Simulation summary

Within r²SCAN, LuNpO$_4$ in R$\bar{3}$m, rhombohedral is found to have a volume of 12 Å³ per atom.